r2SCAN+rVV10 gives a surface Ir atom (bonded to 9 Ir, and to W of the adsorbate; level with the adsorbate-free surface's top heavy atom) beside reacted WCl6 (split into Cl5W (on Ir) and Cl (on Ir)) on bare Ir(111) surface (coverage 0.98 per nm²) (remark: other products may be lower) a shortest bond length Ir-Ir of 2.69 Å, a longest bond length Ir-Ir of 2.78 Å and a bond length Ir-W (to the adsorbate) of 2.47 Å.